Simulation summary

Formula; Method; Correction by AFQMC to the volume [%]
alpha-PbO2-type germanium dioxide; AFQMC on the volume (against r2SCAN); 0.1